DFT results

orthorhombic La$_5$Bi$_4$S [Immm]; r2SCAN+rVV10; reflectivity at 450 nm: 37 %; reflectivity at 550 nm: 36 %; reflectivity at 633 nm: 36 %; reflectivity at 650 nm: 36 %
hexagonal La$_3$RhAl$_3$Ge$_2$ [P-62m]; r²SCAN; reflectivity at 450 nm: 49 %; reflectivity at 550 nm: 52 %; reflectivity at 633 nm: 52 %; reflectivity at 650 nm: 52 %
cubic Hf$_6$Zr$_2$N [Fm-3m]; r²SCAN; reflectivity at 450 nm: 47 %; reflectivity at 550 nm: 58 %; reflectivity at 633 nm: 59 %; reflectivity at 650 nm: 60 %
monoclinic Y$_4$PTe$_2$Se [P2/m]; r2SCAN+rVV10; reflectivity at 450 nm: 22 %; reflectivity at 550 nm: 26 %; reflectivity at 633 nm: 30 %; reflectivity at 650 nm: 34 %
tetragonal Ni$_{12}$SiSb$_3$ [P4/mmm]; r²SCAN; reflectivity at 450 nm: 49 %; reflectivity at 550 nm: 60 %; reflectivity at 633 nm: 66 %; reflectivity at 650 nm: 67 %
tetragonal FePtAu$_2$ [P4mm]; r²SCAN; reflectivity at 450 nm: 55 %; reflectivity at 550 nm: 63 %; reflectivity at 633 nm: 64 %; reflectivity at 650 nm: 64 %
Ca2Ag3GaGe4 [P-4m2]; r²SCAN; reflectivity at 450 nm: 53 %; reflectivity at 550 nm: 49 %; reflectivity at 633 nm: 50 %; reflectivity at 650 nm: 51 %
tetragonal Ti$_5$Mn$_4$Al [P4/mmm]; r²SCAN; reflectivity at 450 nm: 52 %; reflectivity at 550 nm: 53 %; reflectivity at 633 nm: 54 %; reflectivity at 650 nm: 54 %
Y3AuC2 [P63/mmc]; r²SCAN; reflectivity at 450 nm: 58 %; reflectivity at 550 nm: 58 %; reflectivity at 633 nm: 59 %; reflectivity at 650 nm: 58 %
orthorhombic ScCuGe$_2$ [Cmcm]; r²SCAN; reflectivity at 450 nm: 56 %; reflectivity at 550 nm: 61 %; reflectivity at 633 nm: 61 %; reflectivity at 650 nm: 61 %
hexagonal RhPdSn [P6$_3$/mmc]; r²SCAN; reflectivity at 450 nm: 46 %; reflectivity at 550 nm: 50 %; reflectivity at 633 nm: 51 %; reflectivity at 650 nm: 52 %
BaNiPdSb2 [I-4m2]; r²SCAN; reflectivity at 450 nm: 37 %; reflectivity at 550 nm: 41 %; reflectivity at 633 nm: 50 %; reflectivity at 650 nm: 52 %
Zr7In [Fm-3m]; r²SCAN; reflectivity at 450 nm: 49 %; reflectivity at 550 nm: 50 %; reflectivity at 633 nm: 57 %; reflectivity at 650 nm: 60 %
orthorhombic AuIn$_4$ [Ccce]; r²SCAN; reflectivity at 450 nm: 83 %; reflectivity at 550 nm: 83 %; reflectivity at 633 nm: 83 %; reflectivity at 650 nm: 82 %
monoclinic La$_5$Ag$_2$Au$_5$ [C2/m]; r²SCAN; reflectivity at 450 nm: 46 %; reflectivity at 550 nm: 58 %; reflectivity at 633 nm: 64 %; reflectivity at 650 nm: 64 %
orthorhombic LaNi$_6$Al$_6$ [Immm]; r²SCAN; reflectivity at 450 nm: 48 %; reflectivity at 550 nm: 51 %; reflectivity at 633 nm: 57 %; reflectivity at 650 nm: 58 %